DFT results

We ran r2SCAN meta-GGA on the (100) surface of Ba3WN4 [Pbca] and found that its surface energy is 0.59 J/m2.